Compound & Symmetry & System & Method & Remark & Result \\
\hline
Y-substituted wurtzite AlN (33.3% cation-site substitution) & - & (0001) film, +3% biaxial strain, one Al$_{32}$Y$_{16}$N$_{48}$ SQS & DFT (LDA) & the same calculation in r2SCAN+rVV10 missed its lab check & electronic dielectric constant in the basal plane 5.66; ε∞ (E ∥ c) 5.79 \\
bare Ru(0001) & - & reaction MoO2Cl2 → MoO2Cl* + Cl* at a full inhibitor layer of trimethoxy(propyl)silane (bound by Si(nPr)(OMe)3 → SiC6H15O3* + ½ H2; 1.9 per nm²), 1.57 nm² cell & r2SCAN+rVV10 & not checked against measurements; the inhibitors move aside, over an unknown barrier; the top may be a constrained point on the way into the layer & E$_{TS}$ relative to the separated reactants -0.60 eV \\
OH-terminated α-cristobalite SiO$_2$(101) with 4.9 single Si-OH groups per nm² & - & band of the symmetric Si-C stretch of CH3 bonded to Si (mixed with the Si-N stretch of N bonded to two C and Si; one mode per cell) at the reacting site after the step O-H* + SiMe2(NMe2)2 → O-SiMe2(NMe2)* + HNMe2, cell area 1.6 nm² & DFT-PBEsol & the product may have lower forms & mean bond distance of the stretching bonds 1.857 Å \\
CH$_3$C(O)NCH(a) → CH$_3$C(O)NC(a) + H(a) on the Cu(111) facet & - & - & harmonic transition-state theory on rev-vdW-DF2 & this method missed its lab check on barriers & log10(k$_f$/s⁻¹) at 200 °C 7.0; log10(k$_f$/s⁻¹) at 300 °C 8.3; log10(k$_f$/s⁻¹) at 400 °C 9.2; log10 k$_b$ (s⁻¹ per site, unit coverages) at 300 °C 7.0 \\
SiH$_2$Cl$_2$* dissociation to SiHCl$_2$* + H* on the Ti$_5$Si$_3$(0001) surface exposing both Si and Ti & - & - & rev-vdW-DF2 & this method missed its lab check; the saddle has no imaginary mode on a rigid slab; the program warned about an electronic state; it probably has a faster way to split & transition-state energy referenced to the vapour-phase reactant -2.30 eV \\
free-standing slab model of the (011) surface of polar orthorhombic Pmn2_1 HfO$_2$ containing 5 cation layers & - & indexed on a 3.4 × 5.1 × 3.8 Å cell, with 2 H2O taken up on each face per 43 Å² cell, faces named by its polarization as cut & PBEsol on r2SCAN+rVV10 geometries & not checked against measurements & parent-crystal ΔE vs. bulk monoclinic (P21/c) 115.1 meV per cation \\
bare (100) face of TiN & - & full inhibitor layer of 3-hexyne (bound by hexyne → C6H9* + ½ H2), 1.78 nm² slab cell, inhibitor loading 2.8 molecules/nm² & r2SCAN+rVV10 & this method missed its lab check on layers' densities and losses; its electronic state is in doubt & average energy change of the reaction per molecule -0.89 eV; reaction energy for re-adsorption of the most weakly bound molecule -0.57 eV \\
[MoO$_4$]2- + C$_2$H$_6$O$_2$ = [MoO$_3$(C$_2$H$_4$O$_2$)]2- + H$_2$O (aqueous) & - & ligand, in any protonation state: ethylene glycol & LC-ωPBE-D3(BJ)/SMD//B3LYP-D4 with no outer waters & not checked against measurements, and ωB97M-V/SMD's mean absolute error on binding constants is 8.1 log units & log K at 25 °C -7.2 \\
the gas-phase reaction Al(CH3CH(CH2)CH3)2(MeCp) → Al(CH3CH(CH2)CH3)2 + MeCp & - & - & ωB97M(2)//PBE0-D3(BJ) & not checked against measurements & ΔH$_{rxn}$ at 298 K 341.8 kJ mol⁻¹ \\
amorphous oxide with a metal composition of In:Ga:Zn = 4:2:3 & - & O atom (bonded to 3 In; 3.14 Å from the defect) at an O vacancy holding one H (charge -1; as H on metal; the missing O was bonded to 1 In, 1 Ga and 2 Zn; nearest metals Zn at 1.6 Å, In at 2.0 Å, In at 2.2 Å, Zn at 2.3 Å and Ga at 3.0 Å) & HSE06 on r2SCAN geometries & such values missed their lab check; a learned potential made the glass; it may ionize in a larger cell; metals trap two of the electrons, and in HSE06 such forms are almost never as stable as charge +1 & nuclear quadrupole coupling constant C_Q of ¹⁷O 6.14 MHz \\
wz-ZnO:Li,Al with 4.17% Li and 4.17% Al as percentages of all cation sites & - & fully relaxed Zn$_{44}$Li$_2$Al$_2$O$_{48}$ supercell, one special quasi-random structure & DFT (LDA) & not checked against measurements & k_t² 7.8 % \\
reaction N(CH3)2* + HI* → HN(CH3)2* + I* on W(110) & - & - & rev-vdW-DF2 & - & TS I···H distance (bond cleavage) 1.73 Å; nitrogen-hydrogen distance in the activated complex (bond being formed) 2.18 Å; magnitude of the imaginary vibrational wavenumber at the saddle point, slab kept rigid 378 1/cm; Bader charge on the adsorbate in the transition state (net) -0.47 e; E$_{ZPE}$(TS) − E$_{ZPE}$(IS) 0.00 eV \\
AlN(10-10), with one NH2 on each top Al and one H on each top N & - & reaction N-H* + AlEt3 → N-AlEt2* + C2H6 (first ligand exchange), 0.93 nm² cell & transition-state theory on ωB97M-V//r2SCAN+rVV10 & r2SCAN+rVV10 missed its lab check on barriers & lg(k/s⁻¹), adsorbed state → TS, at 100 °C -3.1; lg(k/s⁻¹), adsorbed state → TS, at 200 °C 0.1; lg(k/s⁻¹), adsorbed state → TS, at 300 °C 2.2; lg(k/s⁻¹), adsorbed state → TS, at 400 °C 3.6 \\
β-ZrF$_4$ ($\bar{1}$11) surface & - & reaction Zr(OCH3)2* + 2 F* → Zr vacancy + ZrF2(OCH3)2(g) at a top Zr atom (originally bonded to 6 F), 1.80 nm² surface cell & ωB97M-V//r2SCAN+rVV10 & not checked against measurements & desorption energy (E$_{des}$) of the etch product 3.16 eV \\
inward hopping of C at the Si termination of tetragonal WSi$_2$(112) & - & 1.2 C/nm², most stable site at depth ≤ 2.15 Å → most stable site at 2.15–4.3 Å depth & rev-vdW-DF2 + harmonic transition-state theory & not checked against measurements; the saddle leads to a state with a displaced host atom & log₁₀(k/s⁻¹) at 200 °C -3.8; log₁₀(k/s⁻¹) at 300 °C -0.8; log₁₀(k/s⁻¹) at 400 °C 1.3 \\
wz-GaN:Ca,Zr with 16.7% Ca and 16.7% Zr as percentages of all cation sites & - & σ = 0, monodomain, single SQS configuration, Ga$_{32}$Ca$_8$Zr$_8$N$_{48}$ & DFT-r2SCAN & the same calculation in r2SCAN+rVV10 missed its lab check & d33 11.5 pm/V; d31 -5.1 pm/V; d15 -4.4 pm/V; effective thin-film piezoelectric constant d33,f, clamped in plane, along c 6.37 pm/V \\
non-crystalline Si$_3$N$_4$ with 4.3 surface NH$_2$ and 4.3 surface NH per square nanometer & - & Mo(CO)6 adsorbed on a full inhibitor layer of CF3COOH (bound by CF3COOH + NH2* → C2O2F3* + NH3; 3.4 per nm²), 1.16 nm² supercell & optB88-vdW//r2SCAN+rVV10 & not checked against measurements; one patch of a glass that a learned potential made; the slab has a lower form & molecular ΔE$_{ads}$ (negative for binding) -0.79 eV \\
SiH$_4$ on GaN(10$\bar{1}$0) with every top Ga capped by one OH and every top N capped by one H & - & 1.01 intact molecules per nm² & RPBE-D3//r2SCAN+rVV10 & not checked against measurements & adsorption energy, defined as E(adsorbate/surface) − E(surface) − E(free adsorbate) -0.30 eV \\
wet-etch step in which aqueous HF$_2$⁻ breaks the Si-O bond of the SiO$_2$ cluster model Si(OH)$_3$-OSi(OH)$_3$ & - & microsolvated by 6 extra waters, 1 mol/L etchant, associative route & ωB97M-V/SMD//B3LYP-D4 & this method missed its lab check & reactant complex (RC) electronic energy relative to infinitely separated reactants -74.5 kJ mol⁻¹; electronic energy of transition state 1 (silicon–fluorine bond formation) referenced to the infinitely separated reactants -33.1 kJ mol⁻¹; electronic energy of the adduct intermediate relative to the separated reactants -67.0 kJ mol⁻¹; ΔE(TS2, Si–O cleavage + H transfer) vs. separated reactants -34.2 kJ mol⁻¹; E$_{el}$(product complex) − E$_{el}$(separated reactants) -63.9 kJ mol⁻¹ \\
gas-phase reaction B(NEt2)3 + NH3 → B(NH2)(NEt2)2 + HNEt2 & - & - & r2SCAN-D4//PBE0-D3(BJ) & not checked against measurements; the barrier from the reactants' complex may be much higher & H$_{TS}$ − ΣH(separated reactants) at 298 K, one step 112.2 kJ mol⁻¹ \\
cubic IrAl & Pm$\bar{3}$m & - & DFT-r2SCAN & - & unrelaxed bulk modulus (homogeneous strain, fixed internal coordinates) 253 GPa \\
gas-phase negative-ion formation process SeF + e⁻ → F⁻ + Se & - & - & r2SCAN-D4//ωB97X-D3(BJ) & not checked against measurements & thermochemical onset at 0 K 0.20 eV \\
Cl_O in amorphous Ga-Zn oxide (Ga:Zn = 1:5) & - & on O site, pre-defect bond distances 1.84 Å to Ga and 1.96/2.06/2.15 Å to Zn, E$_C$ − E$_F$ = 0, w.r.t. ½Cl$_2$ and ½O$_2$ & HISS & a learned potential made the glass; not checked against measurements; one site in one model & E^f (q = +1) 2.44 eV \\
amorphous In-Ga-Zn oxide (In:Ga:Zn = 3:1:2) & - & O atom (bonded to 1 In and 3 Zn; to 2 In and 2 Zn without the defect; 3.75 Å from the defect) at interstitial H (charge +1; as a hydroxyl; nearest metals Zn at 2.2 Å, Ga at 2.5 Å, Ga at 2.8 Å, Zn at 2.8 Å and In at 3.0 Å) & HSE06 on r2SCAN geometries & such values missed their lab check; a learned potential made the glass & nuclear quadrupole coupling constant C_Q of ¹⁷O 1.99 MHz \\
low-density a-InGaZnO$_4$ (ρ = 4.75 g/cm³) & - & O atom (of those within 4 Å) whose 1s level changes most at an O vacancy holding one H (charge -1; with two electrons trapped on metals) & r2SCAN ΔSCF & not checked against measurements; a learned potential made the glass; some sites may ionize in a larger cell; some sites aren't minima in HSE06; some sites include a lasting rearrangement of the glass; most sites are probably less stable than at charge +1 & site-to-site variation (1σ) in the O 1s core-level shift across 24 sites 0.40 eV \\
gas-phase reaction CH3C(CH2)NH2 → CH2C(CH2)NH2 + H & - & - & optB88-vdW//PBE0-D3(BJ) & not checked against measurements & ΔH$_{rxn}$ at 298 K 363.7 kJ mol⁻¹ \\
Ta atom adsorbed on Si-terminated C40-TaSi$_2$(10$\bar{1}$0) & - & surface atoms displaced to the lowest-energy structure found in the as-cut cell & DFT-PBEsol & the same calculation in r2SCAN missed its lab check on pure metals' adatoms; its lowest form is Ta on Si's site plus Si adatom; a lower path may exist; may not be converged with the cell's size; this form of the face wouldn't be stable in equilibrium & activation energy for migration along [010] 1.64 eV; E$_f$ + E$_m$, diffusion ∥ [010], stoichiometric, 300 °C 3.19 eV; height of the saddle point above the unreconstructed defect for motion along [010] 1.14 eV \\
tetragonal (P42/nmc) HfO2 with Cr on 12.5% of the cation sites and compensating vacancies on 3.12% of the O sites & - & stress-free, one quasi-random Hf28Cr4O62 cell & r2SCAN+rVV10 & the tetragonal cell is distorted, and is tetragonal only on average & V/N$_{cation}$ 32.50 Å^3; total spin magnetic moment per cell, from a ferromagnetic starting configuration 12 μB \\
the gas-phase reaction InEtCl2 → InCl2 + Et & - & - & CCSD(T)//PBE0-D3(BJ) & not checked against measurements & bond strength as the dissociation enthalpy at T = 298 K 247.1 kJ mol⁻¹ \\
shandite-type Ni$_3$In$_2$S$_2$ & - & - & DFT-r2SCAN & - & a (hexagonal axes) 5.375 Å; c-axis length of the hexagonal unit cell 13.504 Å \\
gas-phase abstraction Co(acac)2 + H → Co(CH3C(O)CHC(CH2)O)(acac) + H2 & - & acac: acetylacetonate & r2SCAN-D4//ωB97X-D3(BJ) & the same calculation in ωB97M-V missed its lab check on activation energies & activation enthalpy at 298 K (from separated reactants, quintet path) -4.3 kJ/mol \\
the gas-phase ion-pair formation e⁻ + RhCp(C2Me2)(CO) → Rh(C2Me2)(CO)⁺ + Cp⁻ + e⁻ & - & C2Me2: 2-butyne & ωB97M-V//ωB97X-D3(BJ) & not checked against measurements & thermochemical onset at 0 K 8.36 eV \\